Simulation summary

At the HSE06 on r²SCAN+rVV10 geometries level, P21/c ZrO2 with 6.25% of the cations replaced by Pb, charge-balanced by O vacancies at 3.12% site concentration (zero pressure, one Zr30Pb2O62 SQS) (remark: not checked against measurements) shows a relative energy (polar Pca2_1 phase = 0) of -27.7 meV per formula unit. At the r²SCAN + Boltzmann transport with a constant relaxation time level, tetragonal In2 Pd8 Se1 in P4/mmm (crystal structure from r2SCAN) (remark: this method missed its lab check on Hall coefficients for a constant mean free path) shows an ordinary RH at 295 K (H ∥ a, low-field limit, negative if electron-like) of 1.00 ×10⁻¹⁰ m³/C, a weak-field ordinary Hall constant at 295 K for a c-axis field (positive if hole-like) of 3.41 ×10⁻¹⁰ m³/C and a directional mean of the ordinary Hall coefficient for ωcτ ≪ 1 at 295 K (RH < 0 for electrons) of 1.81 ×10⁻¹⁰ m³/C. At the r²SCAN+rVV10 level, the reaction 1/2 Cl2(g) → Cl(surface) on Cl-adsorbed Pt(111) (θ = 3.7 Cl/nm², initially adsorbate-free surface) (in-plane supercell area: 0.80 nm2) (remark: this method missed its lab check; r2SCAN+rVV10's magnetism here may be an artefact) shows a mean reaction energy between zero coverage and this coverage of -1.61 eV and a mean energy change of the reaction on going from 1.2 nm⁻² to this coverage of -1.57 eV. According to HSE06 ΔSCF on r²SCAN geometries, Ge on Zr's site in monoclinic ZrO2 in P21/c (charge 0, atom: O with 3 Zr at 2.06 to 2.12 Å, 2.9 Å from the defect) (remark: such values missed their lab check) has an O 1s XPS chemical shift vs. the equivalent site in the defect-free crystal of -0.67 eV and an O 1s BE shift referenced to the mean over O sites in the pristine host of -0.42 eV. At the RPBE on rescaled r²SCAN geometries level, a free-standing 0.94 nm diameter [111] nanowire of TiN in Fm-3m (54 atoms per repeat, as Ti27N27) (remark: not checked against measurements) shows an energy ΔE above the bulk crystalline phase (T = 0 K) of 0.632 eV/atom and an effective surface energy γ_eff at 0 K (excess energy per nominal area) of 2.47 J/m². According to ωB97X-D3(BJ), the TS for the homogeneous vapor-phase exchange of ligands that converts NbI5 and AlH(CH3)2 into NbHI4 and Al(CH3)2I (singlet channel, step 2 out of 2) has a niobium–iodine distance for the bond that the reaction cleaves of 2.94 angstrom, a Mayer bond order (MBO) of the Nb–I bond cleaved during the reaction of 0.67, an aluminum–hydrogen distance for the bond that the reaction cleaves of 1.88 angstrom, a Mayer bond order (MBO) of the Al–H bond cleaved during the reaction of 0.19, a separation of the niobium and hydrogen atoms between which the reaction forms a bond of 1.74 angstrom and a Mayer bond order (MBO) of the Nb–H bond created during the reaction of 0.69. At the rev-vdW-DF2 level, the reaction CH3C(O)2CHC(CH)O* → CH3C(O)2CC(CH)O* + H* on Ru(10-15) (remark: not checked against measurements) shows a ΔrE for separately adsorbed species of -0.30 eV. At the ωB97M-V//ωB97X-D3(BJ) level, the gas-phase dissociation TiCl(NMe2)⁺ → TiCl⁺ + NMe2 (remark: not checked against measurements; unsure, as CCSD(T) disagrees) shows a dissociation energy D_0 of 3.72 eV. At the rev-vdW-DF2 level, SiI3N(CH3)2 on a tetragonal MoSi2(110) surface terminated by both Mo and Si atoms (remark: this method missed its lab check on binding energies) shows a free energy of adsorption with harmonic vibrational contributions at 200 °C and 10 Pa of -1.45 eV, a free energy of adsorption with harmonic vibrational contributions at 300 °C and 10 Pa of -1.16 eV and a free energy of adsorption with harmonic vibrational contributions at 400 °C and 10 Pa of -0.87 eV. At the harmonic transition-state theory on optB88-vdW//rev-vdW-DF2 level, the dissociation of adsorbed CH2CHCHC into adsorbed CHCHCHC and adsorbed H on the Ru/Si-terminated (110) surface of CsCl-type RuSi (remark: the same calculation in rev-vdW-DF2 missed its lab check on barriers) shows a log10 kf(200 °C) in s⁻¹ of 3.8, a log10 kf(300 °C) in s⁻¹ of 5.5, a log10 kf(400 °C) in s⁻¹ of 6.7 and a log10 kb (s⁻¹ per site, unit coverages) at 300 °C of 9.0. At the r²SCAN ΔSCF on r²SCAN+rVV10 geometries level, a C atom (bonded to 3 H and Si; one of 3 alike) of intact adsorbed SiMe3(NMe2) on amorphous HfO2 with a surface OH density of 6.7 nm⁻² (coverage = 0.84/nm2) (remark: its lab check passed, but had no case like this; one small patch, and a learned potential made the glass) shows a C 1s core-level binding energy (CLBE, from the surface's pre-adsorption vacuum level, aligned to one measured peak) of 289.06 eV. According to HSE06 on r²SCAN geometries, an In atom (bonded to 5 O at 2.07 to 2.19 Å) in low-density a-InGaZnO4 (ρ = 4.75 g/cm³) (defect-free, melt-quenched sample 3) (remark: such values missed their lab check, which had only other elements; a learned potential made the glass) has a ¹¹⁵In C_Q of 241 MHz. At the harmonic transition-state theory on r²SCAN+rVV10//rev-vdW-DF2 level, the reaction Ir(MeCp)(chd)* + O* → Ir(cyclo[CH2CHCHCHCHCH])(MeCp)* + OH* on Ir(111) precovered with 7.4 O per nm² (1.61 nm² cell, chd: 1,3-cyclohexadiene) (remark: the same calculation in rev-vdW-DF2 missed its lab check on clean surfaces' barriers; an adsorbed state may be short-lived; the barrier may be too high, as the path starts above the reactants' lowest state; may be too fast, as any rise to the separated fragments isn't counted) shows a common logarithm of the rate constant of the forward reaction in s⁻¹ per site, at 200 °C and unit coverages of 2.1, a common logarithm of the rate constant of the forward reaction in s⁻¹ per site, at 300 °C and unit coverages of 4.1 and a common logarithm of the rate constant of the forward reaction in s⁻¹ per site, at 400 °C and unit coverages of 5.6. According to ωB97M-V//ωB97X-D3(BJ), the gas-phase reaction Hf(CH3O)3Cp + SiF(OH)(OSiH3)2 → Hf(OSiF(OSiH3)2)(CH3O)2Cp + CH3OH (second reactant: a molecular model of a silanol beside a fluoride; surface modeled: silica) has a ratio of the Eckart tunneling-corrected to the uncorrected rate constant for the highest TS at 100 °C of 1, a ratio of the Eckart tunneling-corrected to the uncorrected rate constant for the highest TS at 200 °C of 1, a ratio of the Eckart tunneling-corrected to the uncorrected rate constant for the highest TS at 300 °C of 1 and a ratio of the Eckart tunneling-corrected to the uncorrected rate constant for the highest TS at 400 °C of 1. At the r²SCAN+rVV10//rev-vdW-DF2 level, the reaction Ta(NH2)Cl4* → Ta(NH2)Cl3* + Cl* on N-terminated ε-TaN(10-11) (remark: the same calculation in rev-vdW-DF2 missed its lab check; a bond is so stretched that an adsorbate may be little more than its pieces) shows an energy barrier for the surface reaction from the adsorbed initial state of 0.05 eV. At the RPBE level, O diffusion along the Σ11 (113)[1-10] symmetric tilt grain boundary in fcc Rh (remark: the same calculation in r2SCAN missed its lab check) shows an O_i migration barrier, [1-10] direction of 0.57 eV and an O_i migration barrier, [33-2] direction of 1.26 eV. At the r2SCAN level, a Ga atom (bonded to 5 O; to 4 O without the defect; 3.92 Å from the defect) at interstitial H (charge -1; as H on metal; nearest metals Zn at 1.6 Å, Zn at 1.6 Å, Zn at 2.6 Å, Zn at 2.8 Å and Zn at 3.5 Å) in amorphous gallium-zinc oxide (1:2 Ga:Zn) (remark: not checked against measurements; a learned potential made the glass; usually not the lowest form at this charge; includes a lasting rearrangement of the glass; without the cell's charged background, about 0.2 eV higher per unit of positive charge; with the core hole its sign may differ) shows an initial-state gallium 1s core-electron binding energy minus its mean value in the film without defects of 0.16 eV and a defect-induced initial-state shift in the Ga 1s binding energy of the same atom of -0.03 eV. At the optB88-vdW//r²SCAN+rVV10 level, the reaction O-H* + MoOF4 → O-MoOF3* + HF on OH-terminated amorphous Al2O3 (7.2 OH nm⁻²) (1.11 nm² periodic slab model) (remark: r2SCAN+rVV10 missed its lab check on barriers; one patch of a glass that a learned potential made; other bonds change too; the slab has a lower form) shows an apparent activation energy relative to the separated reactants of -1.21 eV. According to r²SCAN+rVV10, Gd,Ce-codoped polar orthorhombic (Pca2_1) ZrO2 with Gd on 6.25% and Ce on 3.12% of the cation sites and compensating vacancies on 1.56% of the O sites (fully relaxed (zero stress), one Zr29Gd2CeO63 SQS realization, single ferroelectric domain, Voigt axes 1 ∥ long lattice vector and 3 ∥ P counted from fluorite) has a frozen-ion piezoelectric constant e33 of 0.59 C m⁻², an e33^int of -2.09 C m⁻² and a clamped-ion C33 of 411 GPa. At the harmonic transition-state theory on RPBE//rev-vdW-DF2 level, the reaction Al(iPr-amd)(CH3)* → Al(CH3)* + iPr-amd* on Cu(111) (iPr-amd: N,N'-diisopropylacetamidinate) (remark: the saddle has no imaginary mode on a rigid slab) shows a log10 kf(200 °C) in s⁻¹ of -7.0, a log10 kf(300 °C) in s⁻¹ of -3.7, a log10 kf(400 °C) in s⁻¹ of -1.4 and a log10 kb (s⁻¹ per site, unit coverages) at 300 °C of 7.4. According to scalar-relativistic LDA, an isolated pair of neutral C and Ge atoms (lowest electronic state found, relative to the separate atoms) (remark: not checked against measurements) has an interatomic potential at 0.9 Å of 44.67 eV, an interatomic potential at 1 Å of 25.98 eV, an interatomic potential at 1.1 Å of 13.82 eV, an interatomic potential at 1.2 Å of 5.993 eV, an interatomic potential at 1.3 Å of 1.114 eV and an interatomic potential at 1.4 Å of -1.772 eV. According to HSE06 ΔSCF on r²SCAN+rVV10 geometries, a Br atom (bonded to Sb; one of 3 alike) of gaseous antimony tribromide (SbBr3) (isolated gas-phase molecule) (remark: its lab check passed, but lacked some of these elements) has a Br 3d5/2 XPS binding energy on the vacuum scale with single-line experimental calibration of 75.84 eV and a Br 3d5/2 binding energy minus that of Br bonded to H in gaseous HBr of -1.52 eV. According to scalar-relativistic ωB97M-V, an isolated Pd⁰–Sn⁰ atom pair (ΔE = E_pair − ΣE_atom, lowest electronic state identified) (remark: not checked against measurements) has an interatomic potential at 0.8 Å of 638.0 eV, an interatomic potential at 0.9 Å of 401.1 eV, an interatomic potential at 1 Å of 258.5 eV, an interatomic potential at 1.1 Å of 168.6 eV, an interatomic potential at 1.2 Å of 109.6 eV and an interatomic potential at 1.3 Å of 70.36 eV. According to r²SCAN ΔSCF, a hydrogen–vacancy defect pair (H(i)–V(P)) in zinc-blende InP (charge 0, atom: In with 3 P at 2.59 to 2.72 Å and 1 In at 3.07 Å, 2.2 Å from the defect) (remark: such values missed their lab check, which had only other elements; one k-point can split like atoms by about 0.3 eV) has a binding-energy shift of the In 3d photoemission peak from its position in the defect-free material of -0.19 eV, an In 3d initial-state CLS vs. defect-free bulk of -0.03 eV and a ΔEB(In 3d) due to final-state effects (vs. the pristine host) of -0.16 eV. According to scalar-relativistic ωB97M-V, an isolated Ti⁰–Ru⁰ atom pair (most stable electronic state found within the spin-unrestricted approach) (remark: unlike r2SCAN's) has an excess of α over β electrons at an interatomic distance of 0.45 Å of 2 and an excess of α over β electrons at an interatomic distance of 0.5 Å of 2. At the r²SCAN+rVV10 level, AsH3 adsorbed on α-cristobalite SiO2(101) with 4.9 × 10¹⁴ single silanols per cm² (molecular adsorption, coverage 0.61 nm⁻²) shows a net QTAIM charge of the adsorbate of 0.04 e and an adsorption-induced vacuum level shift of -0.17 eV. At the HSE06 level, Fe on Si's site in β-Si3N4 in P63/m (charge -2, spin 2, about Cs symmetry, nucleus: Si with 4 N at 1.65 to 1.76 Å, 3.02 Å from the atom with the most spin, mean of 2 alike) shows an atomic spin population (Voronoi partitioning) of 0.007 electrons, a Ns↑ − Ns↓ in the atom's PAW sphere of 0.001 electrons, a p contribution to the site's PAW-sphere spin magnetisation of 0.003 electrons and a d-projected spin magnetization within the atom's PAW sphere of 0.003 electrons. At the PBEsol at r²SCAN's lattice level, a hydrogen–boron defect pair (H(i)–B(Al)) in wurtzite AlN (Cs geometry, charge q = -1) shows a length of the defect's B-H bond of 1.238 angstrom. According to r2SCAN, a Ge dangling bond (backed by three Ge) near the interface of Al2O3 on Ge(001) (0.7 Å into the Ge from interface 1, the upper (001) face of Ge against Al2O3, total charge 0, reaction: Ge-H → bare Ge + H in a nearby bond) (remark: one path at one site in one model; the bonds that change differ from those named; may include a change elsewhere in the stack; more than one step, with one saddle converged; not checked against measurements) has a forward activation energy of 1.17 eV and a reverse activation energy of 0.33 eV. According to PBEsol on HSE06 geometries, a carbon–antimony defect pair (C(i)–Sb(Si)) in diamond cubic Si (charge +2, spin 1/2, about Cs symmetry, nucleus: Sb with 4 Si at 2.57 to 2.68 Å, part of the defect, 3.86 Å from the atom with the most spin) (remark: another electronic state than HSE06's) has a ¹²¹Sb nuclear quadrupole coupling constant of -42.0 MHz and an atomic spin population (Voronoi partitioning) of 0.001 electrons. According to binary-encounter-Bethe (BEB) theory on Hartree-Fock orbitals with an ωB97M-V threshold, gaseous MoOCl(NEtMe) (name: chloro(ethylmethylamido)oxomolybdenum) (remark: not checked against measurements; its ionization threshold is unsure; Hartree-Fock's electronic state may differ from DFT's; a ground state's spin is unsure) has a maximum total electron-impact ionization cross section of 18.1 Å² and an electron energy at the peak of the ionisation cross section of 80 eV. According to r²SCAN-D4//ωB97X-D3(BJ), dissociative electron ionisation of an isolated C2F3 molecule into C2F2⁺, atomic fluorine and 2 outgoing electrons (parent molecule: trifluorovinyl radical) (remark: not checked against measurements) has a minimum energy thermochemically required for the reaction at 0 K of 14.22 eV.